VNi4Ge in C2/m; r²SCAN; elongation of the equilibrium shape 1.06; flatness of the equilibrium shape 1.01; mean surface energy of the equilibrium shape 2.038 J/m²; formation energy of a 5 nm particle -0.043 eV per atom; sphericity of the equilibrium shape 0.92
ZrRh in No. 63, (111) slab; r²SCAN; work function 3.76 eV
ordered Sb$_2$Se$_{1.5}$S$_{1.5}$ in No. 11; r²SCAN+rVV10; formation energy -0.30 eV/atom
Y$_3$Cu$_2$Ga$_9$ in No. 71, (031) slab; r²SCAN; surface energy 1.12 J/m2
Hg2Cd2ZnTe5 in I-4m2, neutral Hg vacancy; r²SCAN+rVV10; change of the net moment by a vacancy 0.00 μB
YGeTe$_3$ in No. 11; r²SCAN+rVV10; volume 32.0 Å³/atom
Cu$_9$Si in No. 65; r²SCAN; bulk modulus 164 GPa
CaAl$_2$Se$_2$S$_2$ in No. 70; r²SCAN; density 3.18 g/cm³; energy above competing phases 2 meV/atom; cohesive energy 4.41 eV/atom
PbMg$_3$Cd$_8$Zn$_4$Te$_{16}$ in No. 82; HSEsol; formation energy -0.60 eV/atom
HgCd$_2$Te$_2$Se in No. 36; HSE06; calculated least direct gap 1.01 eV
Ti$_2$WIn in No. 225, (110) slab, slab: large; RPBE; adsorption energy of H by RPBE -1.00 eV; adsorption energy of OH by RPBE -1.724 eV; adsorption energy of H less that of OH by RPBE 0.72 eV
BaNiTeO$_6$ in No. 149, (0001) slab, atoms: as cut, against: GaAs; r²SCAN+U (remark: from the mean of two faces 1.0 eV apart); semilocal ionisation energy 8.96 eV; semilocal electron affinity 7.07 eV; barrier for electrons from GaAs without a hybrid -2.92 eV; barrier for holes from GaAs without a hybrid 3.85 eV; limiting barrier from GaAs without a hybrid -2.92 eV
CuAl5Se8 in F-43m; r²SCAN; density 4.70 g/cm³; energy above competing phases 30 meV/atom; cohesive energy 3.91 eV/atom
CaMg14FeO16 in Pmmm; r²SCAN+U+rVV10; bulk modulus 164 GPa
Lu$_2$TiO$_5$ in No. 40, (011) slab; r²SCAN; surface energy 0.87 J/m2
OsZn15Sn16As24N8 in P1, (001) surface; r²SCAN; surface energy 0.69 J/m2
HfTi$_2$Ge in No. 63; r²SCAN+rVV10; formation energy -0.58 eV/atom
Sr2Hf3S8 in C2/m, (100) surface; r²SCAN; surface energy 0.34 J/m2
indium monophosphide (InP), Ca$_{In}$ defect; the study of a defect (r²SCAN+rVV10, against HSE06's band edges); defect's formation energy in mid-gap, under the growth that favours it 1.74 eV
SrAlSiN$_3$ in No. 26; r²SCAN; bulk modulus 171 GPa
Cu13Si2 in P-1; RPBE; adsorption energy of H by RPBE -0.12 eV
Ag$_2$SiS$_3$ in No. 36; r²SCAN; formation energy -0.46 eV/atom
Hf$_3$C$_2$N in No. 164; r²SCAN+rVV10; volume 12.1 Å³/atom
Sr$_2$FeIrO$_6$ in No. 2, (1$\bar{1}$0) slab; r²SCAN; surface energy 1.25 J/m2
Ti$_3$ZnO in No. 63, (130) slab; the study of adsorption in BEEF-vdW (on RPBE's structures); spread of the adsorption energy of H over BEEF-vdW's ensemble 0.08 eV
neodymium oxyselenide (Nd$_2$O$_2$Se) in No. 164; HSE06 (remark: 4f levels left out); calculated band gap 3.14 eV
potassium hafnium fluoride (K$_2$HfF$_6$) in No. 225; G0W0 with the Bethe-Salpeter equation (from r²SCAN); calculated optical gap by G0W0 and the Bethe-Salpeter equation 9.53 eV; energy of the lowest direct exciton by G0W0 and the Bethe-Salpeter equation 9.53 eV; calculated binding energy of the exciton that the optical gap counts 2.18 eV
Fe3CoAl4 in P4/mmm; r²SCAN; mean energy of a set of vacancies 1.79 eV
SrIr$_2$Ge$_2$ in No. 139, (001) slab; r²SCAN; adsorption energy of H by r2SCAN 0.00 eV
Ta7Mo in Im-3m; r²SCAN; bulk modulus 211 GPa
Zr5ZnSb3 in P63/mcm, (10-10) surface; r²SCAN; surface energy 1.24 J/m2
LaMg$_4$Cu$_2$ in No. 136, (110) slab; r²SCAN; surface energy 0.94 J/m2